rhombohedral Br6Na2Ru in No. 148 by revTPSS (remark: doubtful: it includes the strain energy of another functional's geometry) → ΔE_f -0.90 eV atom⁻¹